Calculated properties

| compound | symmetry | case | method | remark | result |
|---|---|---|---|---|---|
| (101) tetragonal CrNi5 surface | P4/mmm | 9.5 Å thick | HSE12 | - | density of states within about 0.2 eV of the Fermi level 0.254 states/eV per atom; largest spin moment on one atom 3.567 μB |
| monoclinic Sb2STe2 | Pm | nanosheet, 1 layer thick | MACE-MPA-0+D3(BJ) (machine-learned potential) | - | cleavage energy 0.44 J/m² |
| (010) orthorhombic CuPS surface | Pnma | 7.1 Å thick | r2SCAN+rVV10 | - | surface energy 0.71 J/m² |
| monoclinic Rb2Li2ThO4 | C2/m | N substitutional on O (NO) (4-fold site), 1/16 substitution | DD-RSH-CAM | - | computed gap between filled and empty levels 4.743 eV; net spin moment of the cell 1 μB; largest spin moment on one atom 0.752 μB |
| HfPt2Cu | Pmmn | - | MACE-MPA-0 (machine-learned potential) | - | volume 15.7 Å³ per atom |
| (100) orthorhombic LaPdGaAl2 surface | Imm2 | 8.6 Å thick | optB88-vdW | doubtful: it includes the strain energy of another functional's geometry | surface energy 1.25 J/m² |
| monoclinic Ca3Pd2As4 | C2/m | - | rMS-RPBEl | doubtful: it includes the strain energy of another functional's geometry | formation energy -0.90 eV per atom |
| D024 TiPt3 | P6_3/mmc | Li substitutional on Pt (LiPt) (site 2 of 2), 1/24 substitution | r2SCAN meta-GGA | doubtful: the cell, or its vacuum, may be too small for this result | mean distance from the doped site to its 12 nearest neighbours 2.753 Å |
| orthorhombic Hf3PdNiSi3 | Amm2 | neutral Pd-on-Hf antisite defect (PdHf) (next to 6 Hf, 4 Pd and 5 Si), 48-atom supercell | r2SCAN meta-GGA | - | density of states within about 0.4 eV of the Fermi level 0.409 states/eV per atom |
| tetragonal LiBaBi | P4/nmm | - | HISS | - | computed band gap 0.77 eV |
| rhombohedral Sb2Te3 | R-3m | Co substituting for Sb, 1 in 14 | SevenNet-l3i5 (machine-learned potential) | doubtful: it includes the strain energy of another functional's geometry | substitution energy 0.50 eV |
| FeB | Cmcm | (100) surface, 7.1 Å film | HSE06 hybrid DFT | - | magnetic moment 1.16 μB per atom |
| monoclinic HfSn2PtSe8 | Cm | - | HLE17 | - | hole mass (harmonic mean over directions) 0.514 m_e |
| LaZnIn | C2/m | - | MACE-MPA-0 (machine-learned potential) | - | volume 25.6 Å³ per atom |
| (110) fergusonite LuNbO4 surface | - | 9.3 Å thick | r2SCAN+D3(BJ) | doubtful: it includes the strain energy of another functional's geometry | surface energy 1.47 J/m² |
| hexagonal Mn3Sn | P6_3/mmc | Be substitutional on Sn (BeSn), 1/6 substitution | HSEsol | - | density of states within about 0.4 eV of the Fermi level 0.496 states/eV per atom; spin polarisation near the Fermi level -55.19 %; net spin moment of the cell 74.9 μB; largest spin moment on one atom 4.250 μB |
| InGa3PAs3 | P1 | Si substituting for As (next to 2 Ga and 2 In), 1 in 12 | r2SCAN meta-GGA | - | substitution energy 1.71 eV |
| Hf6Fe5Ni | Immm | (001) surface, 13.2 Å film | HISS | doubtful: it includes the strain energy of another functional's geometry | surface energy 3.05 J/m² |
| (001) inverse trirutile Cr2TeO6 surface | - | 4.6 Å thick | HSE03 | - | computed band gap 2.33 eV |
| monoclinic La2Si2O7 | C2/m | - | BEEF-vdW | - | hole mass (harmonic mean over directions) 2.477 m_e; highest zone-centre vibration of the computed cell 987.3 cm⁻¹ |
| (100) orthorhombic Fe3Al2B2 surface | Cmmm | 5.8 Å thick | DFT (PBEsol) | doubtful: the cells may differ in a second way, such as a distortion that only some of them made, so their differences needn't come from the stated change | distance between the film's outermost nuclei 4.767 Å; shortest distance between two atoms 1.726 Å |
| trigonal Pd2Te2SeS | P3m1 | nanosheet, 3-layer stack | rev-vdW-DF2 | - | computed band gap 0.00 eV |
| (001) monoclinic AgGaOS surface | P2_1/c | 8.7 Å thick | HSE06 hybrid DFT | - | electron affinity 3.99 eV |
| tetragonal In5Sn3 | P4/mmm | neutral In vacancy (VIn) (site 3 of 3), 32-atom supercell | r2SCAN meta-GGA | doubtful | density of states within about 0.4 eV of the Fermi level 0.453 states/eV per atom |